When gaseous WOBr3 is calculated with PBE0-D3(BJ), the r(W–Br) between the central atom and the ligand is 2.399 Å, the r(W–O) between the central atom and the ligand is 1.669 Å, the IAO partial charge of the central W atom is 1.27 e and the Bader charge on the central W is 2.15 e. When Mg segregant at the Σ3 (111)[1-10] STGB in bcc Mo (1 solute atom per 0.69 nm²) is calculated with r²SCAN (remark: not checked against measurements), the E(solute at its most stable site on either fracture surface) − E(solute on a substitutional site in bulk Mo) is -1.78 eV. We ran r²SCAN-D4//ωB97X-D3(BJ) on the gas-phase reaction MoCl5 + Si(OH)(CH3)(OSiH3)2 → Mo(OSi(CH3)(OSiH3)2)Cl4 + HCl (second reactant: a molecular model of a silanol beside a methyl; surface modeled: a low-k organosilicate) (remark: not checked against measurements) and found that its enthalpy barrier at 298 K with respect to the free reactants on the doublet potential energy surface is -17.7 kJ mol⁻¹. When interstitially dissolved O in the subsurface region of CoSi(100) terminated by Co and Si (1.3 O/nm², most stable site at depth ≤ 2.15 Å) is calculated with rev-vdW-DF2, the maximal displacement magnitude among host atoms is 0.60 Å and the lattice distortion energy of the host is 1.49 eV. When the SiH<sub>2</sub>I<sub>2</sub> adsorption complex on clean Rh(111) (coverage 1.01 per nm², reacted: split into SiH (on Rh), H (on Rh) and 2 × I (on Rh), 1 Si-H and 2 I-Si bonds opened) is calculated with vdW-DF2, the minimum Si-Rh distance between adsorbate Si and surface Rh is 2.33 Å. When the band of the O-H stretch of OH bonded to Si (2 modes per cell) at the reacting site before the step O-H* + SiMe2(NMe2)2 → O-SiMe(NMe2)2* + CH4 on Q³ α-cristobalite SiO<sub>2</sub>(101) surface (4.9 SiOH nm⁻²) (supercell cross-section 1.6 nm²) is calculated with GGA-PBEsol (remark: not checked against measurements; rough, from few k-points), the IR band intensity per simulation cell (sum over both field directions parallel to the surface) is 790 km/mol. We ran RPBE//rev-vdW-DF2 on CH<sub>3</sub>O adlayer on the Ni/Si-terminated NiSi(111) surface (cell cross-section 1.16 nm^2) (remark: not checked against measurements; the surface itself rearranges; may be far too high, as forms that rebuild the surface were set aside) and found that its adlayer energy of formation normalized per adsorbate, 11.2 adsorbates per nm², reference gases CH<sub>4</sub>, H<sub>2</sub>O and H<sub>2</sub> is 1.61 eV. When a two-atom system of uncharged Ne and Ba in free space (lowest state identified, negative values mean the barium end is negative) is calculated with scalar-relativistic r²SCAN, the μ(R = 1.2 Å) is 0.74 D, the μ(R = 1.3 Å) is 0.22 D, the μ(R = 1.4 Å) is -0.13 D, the μ(R = 1.5 Å) is -0.38 D, the μ(R = 1.6 Å) is -0.55 D and the μ(R = 1.8 Å) is -0.79 D. When the reaction P=O + NH3 → P(NH2)-OH of one molecule with one P=O bond in PSG with a 1:8 P:Si atomic ratio (modeled as Si<sub>32</sub>P<sub>4</sub>O<sub>74</sub>) (at one 1.45 Å bond picked as typical, with the attacked P bonded to 4 O, and the double bond's O to 1 P) is calculated with r²SCAN+rVV10 (remark: this method missed its lab check on reaction energies; the glass is a bond-switching model; other bonds change too), the overall reaction energy from the free gas molecule and guest-free glass to the product (negative if downhill) is 0.54 eV. When the band of the O-H stretch of OH bonded to two Zr (the higher in wavenumber of 2 such; one mode per cell) at the reacting site after the step O-H* + HfCl4 → O-HfCl3* + HCl on hydroxylated monoclinic ZrO<sub>2</sub>(-111) slab carrying 4.5 bridging OH groups per square nanometer (supercell cross-section 1.3 nm²) is calculated with rev-vdW-DF2 (remark: such values missed their lab check in r2SCAN+rVV10; the product may have lower forms), the harmonic vibrational frequency is 3637 cm^-1. When the Si–Cl bond-breaking reaction of Si(SiH<sub>3</sub>)<sub>3</sub>–Cl, a cluster model for Si following halogen-based etching, with HF<sub>2</sub>⁻(aq) (extra explicit waters: 3, etchant: 1 M, mechanism: associative, path: alternative to the lowest found) is calculated with r²SCAN-D4/SMD//B3LYP-D4 (remark: this method missed its lab check; rough, as a constrained structure stands in for a saddle), the Gibbs energy of activation at 25 °C taken as the largest increase from the reactants or any preceding minimum is 77.2 kJ mol⁻¹. We ran r²SCAN+rVV10 on the reaction Si-H + HF → Si-F + H2 of one molecule with one Si-H bond in hydrogenated a-SiCN containing 21 atom % H (Si<sub>46</sub>N<sub>32</sub>C<sub>26</sub>H<sub>28</sub> supercell) (at one 1.49 Å bond picked as typical, with the attacked Si bonded to H at 1.49, N at 1.87, C at 1.88 and C at 1.98 Å, and the leaving H to 1 Si) (remark: the glass is a bond-switching model; this glass's gap and easiest reactions may be those of defects) and found that its zero-point correction ΔE<sub>ZPE</sub> for the intact molecule adjacent to the bond before reaction (vs. isolated molecule and pristine glass) is 0.07 eV, its zero-point vibrational energy (ZPVE) correction to the saddle-point energy relative to the free molecule and the gas-free glass is -0.04 eV and its ZPE correction to the reaction energy (relative to the free gas and the empty glass, by-product removed to the gas phase) is -0.14 eV. When gaseous GeCl3(dmae)⁺ (doublet, rearranged, cation of: trichloro(2-dimethylaminoethoxy)germane) is calculated with ωB97X-D3(BJ), the Hirshfeld charge on Ge is 0.48 e, the Hirshfeld q<sub>min</sub>(Cl) is -0.11 e, the most positive chlorine Hirshfeld atomic charge is -0.05 e, the Hirshfeld spin density on Ge is 0.00 and the Hirshfeld ρ<sub>s</sub> per Cl atom is 0.00. We ran r²SCAN on an H atom (neighbours In at 1.83 Å (which has 5 O), Zn at 1.87 Å (4 O), In at 2.27 Å (5 O); nearest O at 2.34 and 2.41 Å) at interstitial H (charge -1; as H on metal; nearest metals In at 1.8 Å, Zn at 1.9 Å, In at 2.3 Å, Ga at 2.5 Å and Zn at 3.4 Å) in amorphous In-Ga-Zn oxide (In:Ga:Zn = 5:1:3) (remark: such values missed their lab check, which had only other elements; a learned potential made the glass; usually not the lowest form at this charge) and found that its quadrupolar coupling C_Q(²H) is 0.032 MHz and its EFG asymmetry parameter η is 0.57. When gaseous cyclo[C(CH3)(SiH3)CHCHCHCH] is calculated with PBE0-D3(BJ), the permanent dipole moment is 0.53 D, the HOMO energy is -6.46 eV, the computed ΔE<sub>HOMO</sub>-LUMO is 5.69 eV, the vibrational energy at 0 K is 357.9 kJ mol⁻¹ and the entropy S°(T) at T = 298 K is 355 J/(mol K). We ran RPBE//r²SCAN+rVV10 on the reaction Cl* + H* → HCl(g) (recombinative desorption) at the two atoms of one dimer (Si-Cl and Si-H) on otherwise clean Si(001)-2×1, strained by −1.5% in its plane (2.29 nm² cell) (remark: r2SCAN+rVV10 missed its lab check on barriers; no saddle was found) and found that its reaction barrier is 2.27 eV.